First-principles data

transition-state theory on r2SCAN-D4//PBE0-D3(BJ) run on gas-phase reaction SbH2F → SbH + HF (remark: not checked against measurements; the products need a change of spin) finished: log10 of the high-pressure rate constant in s⁻¹ (200 °C) = -10.4, log10 of the high-pressure rate constant in s⁻¹ (300 °C) = -6.2, log10 of the high-pressure rate constant in s⁻¹ (400 °C) = -3.2
r2SCAN+rVV10 run on pristine GaN(10-10), surface Ga atom (bonded to 3 N, and to Cl of the adsorbate; 0.1 Å below the adsorbate-free surface's top heavy atom; one of 2 alike) beside the adsorbed product of the step MoO2Cl2 → MoO2Cl* + Cl*, coverage 1.01 × 10¹⁴ cm⁻² (remark: the product may have lower forms) finished: shortest bond length Ga-N = 1.83 Å, longest bond length Ga-N = 1.97 Å, bond length Ga-Cl (to the adsorbate) = 2.35 Å
r2SCAN+rVV10//rev-vdW-DF2 run on cyclo[C(CH2CH3)(Si)CHCHCHCH] adsorbed on Ni-terminated δ-Ni2Si(100) (axes b < a < c) (remark: the same calculation in rev-vdW-DF2 missed its lab check) finished: formation energy (against CH4(g), SiH4(g) and H2(g)) = 5.28 eV
DFT (PBEsol) run on single Cu atom adsorbed on Ru(0001) at a biaxial strain of −3% (remark: not checked against measurements) finished: hopping diffusion barrier in the easiest direction = 0.107 eV
r2SCAN+rVV10 run on bond-switch-generated a-SiO2 of normal density, one CH4 molecule, at the transition state in the bottleneck of one simulation cell, within a ring of 10 Si and 10 O, centered 2.54 Å from the nearest atom of the unperturbed glass, shortest contact H···O 2.16 Å (remark: the glass is a bond-switching model) finished: harmonic wavenumber of the guest with the glass held still (13th highest mode) = 250 cm-1, harmonic wavenumber of the guest with the glass held still (14th highest mode) = 190 cm-1
r2SCAN+rVV10 run on Ru on Mo's site in free-standing monolayer 2H-MoSe2 (remark: a lower bound, as the guest's own compounds aren't counted; not checked against measurements) finished: formation energy when neutral (Mo-rich, with Ru from hcp Ru) = 2.33 eV, formation energy when neutral (Se-rich, with Ru from hcp Ru) = 0.29 eV
ωB97M-V//r2SCAN+rVV10 run on Cl-covered Si(001)-2×1, reaction Ge2H6(g) + Cl* → GeH3* + GeH3Cl(g) (exchange with a surface group; the two bonds swap partners) at a surface Ge atom next to Ge, surface supercell of 2.36 nm² (remark: not checked against measurements; includes a rearrangement after desorption) finished: overall barrier (largest rise from any state to a later one, desorption included) = 2.15 eV
DD-RSH-CAM run on α-Al2O3, Bi on Al's site finished: distance from the Bi atom to its nearest neighbour, O (charge +2) = 1.98 Å, displacement of the Bi atom from the lattice site (charge +2) = 0.06 Å, distance from the Bi atom to its nearest neighbour, O (charge +1) = 2.06 Å, displacement of the Bi atom from the lattice site (charge +1) = 0.22 Å, distance from the Bi atom to its nearest neighbour, O (charge 0) = 2.13 Å, displacement of the Bi atom from the lattice site (charge 0) = 0.34 Å
transition-state theory on HSE06-D3(BJ)//r2SCAN+rVV10 run on amorphous HfO2 film surface with an areal OH density of 6.7/nm², dimethylbis(methylcyclopentadienyl)hafnium adsorbed on a full inhibitor layer of butanethiol (bound by BuSH + OH* → C4H9S* + H2O; 3.3 per nm²), supercell area of 1.19 nm² (remark: not checked against measurements; one patch of a glass that a learned potential made; with estimated vibrations) finished: Arrhenius activation energy of molecular desorption (250 °C) = 0.73 eV, log10 of the rate constant of molecular desorption in s⁻¹ (150 °C) = 9.6, log10 of the rate constant of molecular desorption in s⁻¹ (250 °C) = 11.3, log10 of the rate constant of molecular desorption in s⁻¹ (350 °C) = 12.4
PBE0-D3(BJ)//ωB97X-D3(BJ) run on the gas-phase dissociative electron attachment e⁻ + CF3SO3H → CF3SO3 + H⁻, parent molecule: trifluoromethanesulfonic acid (remark: not checked against measurements) finished: thermochemical threshold energy at 0 K = 3.86 eV
r2SCAN-D4//ωB97X-D3(BJ) run on gas-phase dissociative ionization e⁻ + AlCl2(OEt) → AlCl(OEt) + Cl⁺ + 2 e⁻ (remark: not checked against measurements) finished: thermochemical threshold energy at 0 K = 17.98 eV
DFT (PBEsol) run on yttrium-doped tetragonal ZrO2 (space group P42/nmc) with Y on 6.25% of its cation sites and compensating vacancies on 1.56% of its O sites, lattice-matched to the polar phase's (111) plane under -1% biaxial strain, own minimum-energy orientation, cation disorder from a single Zr30Y2O63 SQS (remark: the same calculation in r2SCAN+rVV10 missed its lab check) finished: mean static permittivity (at fixed strain) = 44.4, static permittivity normal to the film (at fixed strain, with its fourfold axis at about 55° to the film's normal) = 52.0, lowest principal static permittivity (at fixed strain) = 22.5, middle principal static permittivity (at fixed strain) = 43.8, highest principal static permittivity (at fixed strain) = 66.9
ωB97X-D3(BJ) run on gaseous WF5(NCO)⁺, doublet, cation of: pentafluoro(isocyanato)tungsten finished: largest F-W-N angle = 180 degrees
B2GP-PLYP-D3(BJ)//ωB97X-D3(BJ) run on gas-phase dipolar dissociation e⁻ + GaH(OH2) → GaH⁻ + H2O⁺ + e⁻ (remark: not checked against measurements) finished: thermochemical threshold energy at 0 K = 12.67 eV
r2SCAN+rVV10 run on dimer-reconstructed Si(100)-(2×1) surface with each dimer atom capped by one F, etch step (*Si)2(*SiF)Si• + PF5(g) → (*Si)2(*SiF)SiF + PF4(g) (the dangling bond taking F from PF5), cell area 1.18 nm² (remark: not checked against measurements) finished: reaction energy (from the separated reactants to the separated products) = -0.12 eV
HSE06 hybrid DFT run on LuNi4B in P6/mmm, hexagonal, relaxed using the r2SCAN functional finished: ballistic conductance per area (across the (0001) plane) = 0.625 ×10¹⁵ S/m², ballistic conductance per area (across the (10-10) plane) = 0.322 ×10¹⁵ S/m², ballistic conductance per area (across the (11-20) plane) = 0.328 ×10¹⁵ S/m², ballistic conductance per area (across the (10-11) plane) = 0.466 ×10¹⁵ S/m²
DFT-LDA run on polar orthorhombic (Pca2_1) Hf0.5Zr0.5O2, La on 12.5% of cation sites, Si on 6.25% of cation sites, compensating O vacancies on 3.12% of O sites, fully relaxed, single Hf13Zr13La4Si2O62 SQS finished: mean static permittivity (at fixed strain) = 28.8, static permittivity along the long axis a (at fixed strain) = 26.7, static permittivity along b (at fixed strain) = 26.7, static permittivity along the polar axis c (at fixed strain) = 32.8
CCSD(T)//ωB97X-D3(BJ) run on e + SiHClI → Cl + SiHI+ + 2e (dissociative ionization, gas phase) (remark: not checked against measurements) finished: thermochemical threshold energy at 0 K = 12.02 eV
r2SCAN meta-GGA run on the (116)[1-10] symmetric tilt grain boundary in C11b MoSi2 finished: shortest Mo-Mo distance = 2.70 Å, shortest Mo-Si distance = 2.50 Å, shortest Si-Si distance = 2.46 Å
B2GP-PLYP-D3(BJ)//ωB97X-D3(BJ) run on gas-phase ion-pair formation e⁻ + Ru(CO)(PMe3) → Ru(PMe3)⁻ + CO⁺ + e⁻ (remark: not checked against measurements; a ground state's spin is unsure) finished: thermochemical threshold energy at 0 K = 16.36 eV
ωB97M-V/SMD//B3LYP-D4 run on the second intermediate in the aqueous cleavage of the Si-Si bond of SiH(OH)-SiH2 in the ring SiH(OH)(SiH2)3 (a cluster model of amorphous silicon) by HF2⁻, 3 further explicit waters, etchant at 1 mol/L, associative path; at this point: with the bond broken and a new group on the center finished: intrinsic atomic orbital charge on the central Si = 1.26 e, intrinsic atomic orbital charge on the leaving Si = -0.34 e, Si-F Wiberg bond order (new bond) = 0.59
RPBE run on a 4-atom Mn cluster on TiN(111), with a full layer of NH in the places of the next N, lowest form found, unreacted with the surface (remark: the same calculation in r2SCAN+rVV10 missed its lab check; rests on an intact structure that is metastable against reacting with the surface; an idealized termination) finished: binding energy per atom against isolated adatoms (positive if bound) = 0.19 eV, energy to detach one atom as an isolated adatom = 0.41 eV, binding energy per atom against free atoms (positive if bound) = 1.73 eV, energy to split into adsorbed clusters of 2 and 2 atoms = 0.48 eV
PBE0-D3(BJ) on r2SCAN+rVV10 geometries run on amorphous silicon oxyfluoride (SiOF) whose F atomic fraction is 7% (represented by Si36F8O68), reaction Si-O + H2 → Si-H + H-O of one molecule with one Si-O bond, for one representative 1.62 Å Si–O bond, attacked Si coordinated by 4 O, leaving O by 2 Si, Si–O–Si angle 150° (remark: the same calculation in r2SCAN+rVV10 missed its lab check on reaction energies; the glass is a bond-switching model) finished: reaction energy (from the free gas and the empty glass, negative if favourable) = 1.16 eV
RPBE run on a single Cu adatom on bare θ-TaN(0001), ending in Ta, unreacted with the surface (remark: the same calculation in r2SCAN+rVV10 missed its lab check) finished: binding energy against the free atom (positive if bound) = 3.30 eV